{"formula": "amorphous Ga-Zn oxide (Ga:Zn = 5:1)", "case": "Ga atom (bonded to 5 O; 3.41 Å from the defect) at an O vacancy (charge 0; the missing O was bonded to 3 Ga; nearest metals Ga at 1.5 Å, Ga at 1.6 Å, Ga at 2.3 Å, Ga at 3.4 Å and Ga at 3.4 Å)", "xc": "DFT (r2SCAN)", "remark": "such values missed their lab check; a learned potential made the glass", "⁷¹Ga quadrupolar coupling constant C_Q [MHz]": 4.3, "η (EFG)": 0.23}